First-principles data

formula  symmetry  functional  computed widest gap in the density of states around EF [eV]  computed highest occupied to lowest unoccupied eigenvalue gap [eV]
BeAl₂Te₄  I4̄, tetragonal  AM05  1.788  1.788
Cd₂GeSe₄  I4̄, tetragonal  LDA  0.864  0.864